Formula  System  Theory  Remark  Result
pristine (100) surface of TiN  reaction Mo(CO)6 → Mo(CO)5* + CO* at a full inhibitor layer of butyltrihydroxysilane (bound by Si(nBu)(OH)3 → SiC4H11O3* + ½ H2; 5.6 per nm²), 1.78 nm² cell, gas at 10 Pa  transition-state theory on optB88-vdW//r²SCAN+rVV10  not checked against measurements; a structure isn't fully relaxed; a surface atom is drawn up, over an unknown barrier; from a constrained structure, not a true saddle; its electronic state is in doubt; the final products' energy is unknown; with estimated vibrations  log10(r_net / s⁻¹) per site at 150 °C, competing reactions neglected -114.9; log10(r_net / s⁻¹) per site at 250 °C, competing reactions neglected -93.3; log10(r_net / s⁻¹) per site at 350 °C, competing reactions neglected -78.6
(2×1)-reconstructed Si(100) with each dimer capped by one OH and one H (OH groups all on the same side of the row)  reaction Ru(dmbd)(CO)3 → Ru(dmbd)(CO)2* + CO (Ru(dmbd)(CO)3 = tricarbonyl(2,3-dimethylbutadiene)ruthenium), 1.18 nm² cell  ωB97M-V//r²SCAN+rVV10  r2SCAN+rVV10 missed its lab check on barriers  Ea from the adsorbed state 1.64 eV; apparent activation energy relative to the separated reactants 0.91 eV
clean (0001) surface of ruthenium  reaction C6H18NSi2* → CH2* + C5H16NSi2* at a full inhibitor layer of hexamethyldisilazane (bound by SiMe3(NHSiMe3) → Si2C6H18N* + ½ H2; 1.9 per nm²), 1.57 nm² cell  transition-state theory on rev-vdW-DF2//r²SCAN+rVV10  r2SCAN+rVV10 missed its lab check on layers' densities and losses; with estimated vibrations  forward activation energy from the Arrhenius equation at 250 °C 0.12 eV; base-10 logarithm of the forward rate constant in s⁻¹ at 250 °C 11.7; log10(forward TOF / s⁻¹) at 250 °C, without the back reaction 11.7
4H-SiC(0001), with one H on each top Si atom  reaction Ru(tmm)(CO)3 → Ru(tmm)(CO)2* + CO (Ru(tmm)(CO)3 = tricarbonyl(trimethylenemethane)ruthenium), 0.98 nm² cell, gas at 10 Pa  transition-state theory on r²SCAN+rVV10  this method missed its lab check on sticking probabilities; on the hexagonally stacked one of this polytype's two terraces  activation energy of the reaction from the adsorbed state, from the local Arrhenius slope at 250 °C 1.93 eV; log10 of the prefactor of the reaction from the adsorbed state in s⁻¹ at 250 °C 14.1; base-10 logarithm of the unimolecular rate constant from the adsorbed state in s⁻¹ at 250 °C -4.5; log10 kr (reverse reaction, kr in s⁻¹) at 250 °C 6.2; base-10 logarithm of the reactive sticking coefficient, 250 °C -19.1
amorphous HfO2 with 6.7×10¹⁴ OH/cm²  reaction HfCl4 → HfCl3* + Cl* at a full inhibitor layer of 1,2-ethanedithiol (bound by ethanedithiol + OH* → C2H5S2* + H2O; 3.3 per nm²), less one molecule per cell,, 1.19 nm² cell, gas at 10 Pa  transition-state theory on rev-vdW-DF2//r²SCAN+rVV10  not checked against measurements; from a constrained structure, not a true saddle; one patch of a glass that a learned potential made; the inhibitors move aside, over an unknown barrier; the product can fall back, so it assumes a further step that takes 1 s; the top may be a constrained point on the way into the layer; with estimated vibrations  log10(r_net / s⁻¹) per site at 150 °C, competing reactions neglected -3.1; log10(r_net / s⁻¹) per site at 250 °C, competing reactions neglected -5.0; log10(r_net / s⁻¹) per site at 350 °C, competing reactions neglected -6.4
wurtzite-phase ZnO(0001) hydroxylated to a coverage of 5.6 bridge-bonded OH per nm²  reaction C3H9OSi* + H* → C3H10OSi at a full inhibitor layer of (dimethylamino)trimethylsilane (bound by SiMe3(NMe2) + H* → SiC3H9* + C2H7N; 2.8 per nm²), 1.44 nm² cell  transition-state theory on r²SCAN+rVV10  this method missed its lab check on layers' densities and losses; the polar slab has an unscreened field; the saddle may be that of another motion  log10(r_net / s⁻¹) per site at 150 °C, competing reactions neglected -13.7; log10(r_net / s⁻¹) per site at 250 °C, competing reactions neglected -7.6; log10(r_net / s⁻¹) per site at 350 °C, competing reactions neglected -3.5; log10(r_net / s⁻¹) per site at 450 °C, competing reactions neglected -0.6
clean (110) surface of molybdenum  reaction [C4H9S]* + Ta(NtBu)(NMe2)3 → NMe2* + [C4H9S]Ta(NtBu)(NMe2)2 (Ta(NtBu)(NMe2)3 = (tert-butylimido)tris(dimethylamido)tantalum) at a full inhibitor layer of butanethiol (bound by BuSH → C4H9S* + ½ H2; 5.9 per nm²), 1.54 nm² cell, gas at 10 Pa  transition-state theory on rev-vdW-DF2//r²SCAN+rVV10  not checked against measurements; a surface atom is drawn up, over an unknown barrier; an inhibitor lifts off the surface, over an unknown barrier; from a constrained structure, not a true saddle; the final products' energy is unknown; with estimated vibrations  log10(r_net / s⁻¹) per site at 150 °C, competing reactions neglected -105.1; log10(r_net / s⁻¹) per site at 250 °C, competing reactions neglected -86.2; log10(r_net / s⁻¹) per site at 350 °C, competing reactions neglected -73.4
bare Si-Co-Si-terminated CoSi2(111) surface  HfCl4 adsorbed on a full inhibitor layer of aniline (bound by aniline → C6H6N* + H*; 3.6 per nm²), 1.10 nm² cell, gas at 10 Pa  transition-state theory on r²SCAN+rVV10  not checked against measurements; with estimated vibrations  log10(θ) at adsorption-desorption equilibrium for the intact molecule, 250 °C, reactions ignored -7.2
wurtzite-type CoO(0001) surface with a bridging OH coverage of 5.7 nm⁻² (model of the native oxide of Co)  bis(tert-butylimido)bis(dimethylamido)molybdenum adsorbed, 1.40 nm² cell  r²SCAN+rVV10  not checked against measurements  adsorption energy of the intact molecule, negative when bound -1.93 eV
amorphous SiO2 with 4.1×10¹⁴ OH/cm²  MoCl5 adsorbed on a full inhibitor layer of benzoic acid (bound by PhCOOH + OH* → C7H5O2* + H2O; 3.4 per nm²), 1.45 nm² cell  rev-vdW-DF2//r²SCAN+rVV10  not checked against measurements; one patch of a glass that a learned potential made; the slab has a lower form  adsorption energy of the intact molecule, negative when bound -0.64 eV
amorphous Si3N4 with 4.3 NH2 and 4.3 NH per 100 Å² of surface  reaction NH2* + HexSH → C6H13S* + NH3 (HexSH = hexanethiol), 1.16 nm² cell, gas at 10 Pa  transition-state theory on HSE06-D3(BJ)//r²SCAN+rVV10  r2SCAN+rVV10 missed its lab check on sticking probabilities; its edge-sharing tetrahedra may be unusually reactive; one patch of a glass that a learned potential made; the slab has a lower form  log10 kr (reverse reaction, kr in s⁻¹) at 250 °C 0.7
amorphous MoO3 with 4.1 OH per nm² (a model of molybdenum's native oxide), carrying the product of Ru(chd)(CO)3 → Ru(chd)(CO)2* + CO  reaction Ru(chd)(CO)2* + H2 → RuH(chd)(CO)2* + H* (with that H on an atom that held the fragment), 1.46 nm² cell, gas at 10 Pa  transition-state theory on rev-vdW-DF2//r²SCAN+rVV10  not checked against measurements; a spin crossing wasn't calculated; one patch of a glass that a learned potential made; the precursor's own reaction is doubtful; the product can fall back, so it assumes a further step that takes 1 s  log10(r_net / s⁻¹) per site at 150 °C, competing reactions neglected -8.0; log10(r_net / s⁻¹) per site at 250 °C, competing reactions neglected -7.8; log10(r_net / s⁻¹) per site at 350 °C, competing reactions neglected -8.2; log10(r_net / s⁻¹) per site at 450 °C, competing reactions neglected -8.4